DFT results

We ran DFT (r2SCAN) on hexagonal CaCu2Si in No. 194 and found that its magnetization M is 0.00 μB per atom.